DFT results

Q: What does HSE06 on r²SCAN geometries give for an O atom (bonded to 2 In, 1 Ga and 1 Zn; 2.27 Å from the defect) at an O vacancy (charge +2; the missing O was bonded to 2 In, 1 Ga and 1 Zn; nearest metals In at 2.0 Å, Zn at 2.1 Å, Ga at 2.3 Å, In at 2.8 Å and In at 2.8 Å) in amorphous InGaZnO₄ generated with a cooling rate of 3 K/ps (remark: such values missed their lab check; a learned potential made the glass; includes a lasting rearrangement of the glass)?
A: The quadrupole coupling C_Q of ¹⁷O is -3.01 MHz.

Q: What does r2SCAN give for an O atom (bonded to 4 In and 1 Zn; 3.53 Å from the defect) at an O vacancy holding one H (charge +1; as H on metal; the missing O was bonded to 2 Ga and 1 Zn; nearest metals Ga at 1.8 Å, Zn at 2.1 Å, Ga at 2.3 Å, Zn at 2.9 Å and In at 3.2 Å) in amorphous In-Ga-Zn-O (In:Ga:Zn = 2:1:2) (remark: such values missed their lab check; a learned potential made the glass; the sign means little, as η is near 1)?
A: The quadrupole coupling C_Q of ¹⁷O is 1.75 MHz and the field-gradient asymmetry η is 0.94.

Q: What does r2SCAN give for an O atom (bonded to 2 In and 2 Zn; 3.10 Å from the defect) at an O vacancy holding one H (charge -1; as H on metal; the missing O was bonded to 1 In and 3 Zn; nearest metals Zn at 2.0 Å, Zn at 2.1 Å, Zn at 2.4 Å, In at 2.5 Å and Zn at 3.1 Å) in In-Zn-O in the amorphous phase (In:Zn at. ratio 1:3) (remark: such values missed their lab check; a learned potential made the glass; it may ionize in a larger cell; metals trap two of the electrons, and in HSE06 such forms are almost never as stable as charge +1; includes a lasting rearrangement of the glass)?
A: The quadrupole coupling C_Q of ¹⁷O is 3.16 MHz and the field-gradient asymmetry η is 0.64.

Task: estimate the r2SCAN result for an O atom (bonded to 3 In and 1 Zn; to 2 In and 1 Zn without the defect; 3.59 Å from the defect) at an O vacancy (charge 0; the missing O was bonded to 3 In and 1 Zn; nearest metals In at 2.0 Å, In at 2.4 Å, Zn at 2.6 Å, In at 2.8 Å and Zn at 3.4 Å) in amorphous In-Zn oxide (In:Zn = 1:1) (remark: such values missed their lab check; a learned potential made the glass).
Answer: quadrupole coupling C_Q of ¹⁷O 3.42 MHz and field-gradient asymmetry η 0.53

Task: estimate the r2SCAN result for an O atom (of a hydroxyl; neighbours Zn at 2.01 Å (which has 4 O), Zn at 2.02 Å (4 O), Zn at 2.17 Å (4 O); H at 0.974 Å; 0.97 Å from the defect) at an O vacancy holding two H (charge +2; as one H on metal and a hydroxyl; the missing O was bonded to 1 Ga and 2 Zn; nearest metals Ga at 1.8 Å, Zn at 1.9 Å, Zn at 2.9 Å, Ga at 3.3 Å and Zn at 3.4 Å) in amorphous In-Ga-Zn-O (In:Ga:Zn = 1:1:4) (remark: such values missed their lab check; a learned potential made the glass).
Answer: quadrupole coupling C_Q of ¹⁷O -5.51 MHz and field-gradient asymmetry η 0.24

Task: estimate the HSE06 on r²SCAN geometries result for an O atom (bonded to 1 In and 3 Zn; 2.95 Å from the defect) at an O vacancy (charge +2; the missing O was bonded to 1 In, 1 Ga and 1 Zn; nearest metals Zn at 2.2 Å, In at 2.2 Å, Ga at 2.3 Å, Zn at 3.3 Å and In at 3.4 Å) in amorphous In-Ga-Zn-O (In:Ga:Zn = 4:2:3) (remark: such values missed their lab check; a learned potential made the glass; the sign means little, as η is near 1).
Answer: quadrupole coupling C_Q of ¹⁷O 1.98 MHz

Task: estimate the LAK on r²SCAN geometries result for an O atom (bonded to 2 In and 1 Ga; 3.21 Å from the defect) at interstitial H (charge +1; as a hydroxyl; nearest metals In at 2.6 Å, In at 2.7 Å, In at 2.8 Å, Ga at 3.0 Å and In at 3.2 Å) in amorphous In-Ga-Zn-O (In:Ga:Zn = 10:1:1) (remark: such values missed their lab check; a learned potential made the glass).
Answer: quadrupole coupling C_Q of ¹⁷O 4.61 MHz